[B3LYP-D4/C-PCM with no outer waters] [SbCl(OH)₃]− in water, singlet, see-saw structure: interatomic distance between bonded antimony and chlorine atoms = 2.902 Å, minimum Sb–OH bond distance = 2.036 Å, greatest antimony–oxygen distance to coordinated OH⁻ = 2.051 Å